Simulation summary

Q: What does r2SCAN+D4 give for beta-As2Te3 (R-3m)?
A: The net moment is 0.0 μB/atom.

Q: What does r²SCAN give for sellaite (MgF2) (without spin polarization)?
A: The computed band gap is 8.1 eV.
As measured, MgF2 (P42/mnm) has a band gap of 12.2 eV.